formula & space group & case & theory & remark & result \\
\hline
Ni2Si & Pnma & Cd on Si's site, rich limits set by the pure elements or spontaneous vacancies, ignoring other compounds & optB86b-vdW on r2SCAN geometries & not checked against measurements & solution energy (Ni-rich, Cd from bulk Cd) 0.42 eV; solution energy (Si-rich, Cd from bulk Cd) 2.03 eV \\
Zr₂Al₂O₇ with an amorphous structure & - & reaction Al-O + HCl → Al-Cl + H-O of one molecule with one Al-O bond, at one 2.08 Å bond picked as typical, with the attacked Al bonded to 5 O, and the leaving O to 2 Al and 2 Zr at angles of 91°, 94° and 109° to the bond, before the molecule comes & r2SCAN+rVV10 & a learned potential made the glass & Bader charge of the attacked Al 2.49 e; Bader charge of the leaving O -1.51 e \\